CH2NH2(ads) on Al3Ti(110) with Al termination was studied in optB88-vdW//rev-vdW-DF2 (remark: the same calculation in rev-vdW-DF2 missed its lab check), where its energy of formation from CH4(g), NH3(g) and H2(g) equals 0.47 eV.
Within r²SCAN+rVV10, an S atom (in C2H5S; bonded to C, and to 2 Al of the surface) of reacted EtSH (split into C2H5S (on Al) and H (on N)) on bare AlN(10-10) (coverage 1.08 per nm²) (remark: other products may be lower) is found to have a S–C bond length of 1.84 Å, a shortest adsorbate–surface S–Al distance of 2.39 Å, a max. S-Al bond length (adsorbate-substrate) of 2.54 Å and a z − z(top heavy atom of the adsorbate-free surface) of 2.0 Å.
the gas-phase ion-pair formation e⁻ + TiCp(OH)3 → Ti(OH)3⁺ + Cp⁻ + e⁻ was studied in PBE0-D3(BJ)//ωB97X-D3(BJ) (remark: not checked against measurements), where its minimum energy thermochemically required for the reaction at 0 K equals 8.48 eV.
Within ωB97M-V//ωB97X-D3(BJ), the dissociation of TiOBr⁻ into TiBr⁻ and O in the gas phase (remark: not checked against measurements) is found to have a 0 K dissociation energy of 7.15 eV.
Within ωB97X-D3(BJ), gaseous Ge(allyl)2⁻ (doublet, rearranged, anion of: bis(allyl)germanium) is found to have an E_ZPE of 3.780 eV.
the gas-phase reaction W(vinyl)F5 → WF5 + vinyl was studied in CCSD(T)//PBE0-D3(BJ) (remark: not checked against measurements), where its BDE_298 equals 232.9 kJ/mol.
CH3CHCH2(ads) on Ru(10-11) was studied in RPBE//rev-vdW-DF2 (remark: the same calculation in rev-vdW-DF2 missed its lab check on binding energies), where its adsorption free energy in the harmonic approximation at 200 °C and 10 Pa equals 0.69 eV, its adsorption free energy in the harmonic approximation at 300 °C and 10 Pa equals 0.96 eV and its adsorption free energy in the harmonic approximation at 400 °C and 10 Pa equals 1.22 eV.
Within rev-vdW-DF2//r²SCAN+rVV10, the reaction Mg* + F* + HNMe2(g) → Mg(NMe2)* + HF(g) at a top Mg atom (originally bonded to 5 F) on MgF2 (110) (1.58 nm² cell) (remark: not checked against measurements) is found to have a reaction energy for uptake of the ligand of 2.43 eV.
Within RPBE on rescaled r²SCAN geometries, a self-supporting film (orientation (111), thickness 0.66 nm) of Rh (space group Fm-3m, no. 225) (3 atomic layers, with 8 F atoms/nm² adsorbed in an ordered layer on the top face) (remark: not checked against measurements) is found to have an E_ads per F atom (vs. ½ F2, negative = exothermic, ZPE excluded) of -2.20 eV.
Within HSE06 hybrid DFT, F-decorated O vacancy near the interface of amorphous Al2O3 on amorphous In3GaZn2O8 (0.6 Å into the amorphous In3GaZn2O8 from interface 2) (remark: one site in one model; a lower structure may be missing; not checked against measurements) is found to have a binding energy of F relative to interstitial F at 5.9 Å into the amorphous In3GaZn2O8, positive for bound, EF at the a-In3GaZn2O8 VBM of 2.23 eV, a binding energy versus interstitial F 5.9 Å into amorphous In3GaZn2O8, positive if bound, EF at the center of the a-In3GaZn2O8 band gap of 2.23 eV and an EB, positive when bound, relative to interstitial F 5.9 Å deep in amorphous In3GaZn2O8, EF = E_CBM of amorphous In3GaZn2O8 of 2.23 eV.
Within HSE06 on r²SCAN geometries, an In atom (bonded to 5 O; 3.30 Å from the defect) at interstitial H (charge -1; as H on metal; nearest metals Ga at 1.6 Å, In at 1.8 Å, Ga at 3.3 Å, In at 3.3 Å and In at 3.5 Å) in amorphous In-Ga mixed oxide with a molar In-to-Ga ratio of 1:1 (remark: such values missed their lab check, which had only other elements; a learned potential made the glass; usually not the lowest form at this charge; includes a lasting rearrangement of the glass) is found to have an indium-115 quadrupolar coupling C_Q of 366 MHz.
A metal with a share of the trapped electrons at interstitial H (charge -1; with two electrons trapped on metals) in amorphous InGaZnO4 (cooled at 270 K/ps) was studied in HSE06 on r²SCAN geometries (remark: such values missed their lab check, which had only other elements; a learned potential made the glass; some sites may ionize in a larger cell; some sites aren't minima in HSE06; some sites include a lasting rearrangement of the glass; most sites are probably less stable than at charge +1), where its unsigned ¹¹⁵In QCC (C_Q), avg. of the 4 sites with In–O CN of 5 equals 262 MHz.